Crystal; Symmetry; Case; Method; Remark; Result
SrScIn; P4/nmm; -; r²SCAN+SOC; -; density of states within about 0.2 eV of the Fermi level 0.351 states/eV per atom
ScMnGe; P31m; -; PBEsol+DMFT; -; "largest lasting moment of a d shell in the paramagnet 3.172 μB; largest instantaneous moment of a d shell 3.408 μB"
Co3Ag2Cu3; Cm; point defect v_Cu[0] (next to 3 Ag, 5 Co and 4 Cu), 24-atom supercell, elemental reference states; vdW-DF2; doubtful: it includes the strain energy of another functional's geometry; defect formation energy 0.39 eV
double perovskite Ba2MgTeO6; -; point defect Rb_Ba, substituted fraction x = 1/8; optB88-vdW; doubtful: it includes the strain energy of another functional's geometry; substitution energy 4.63 eV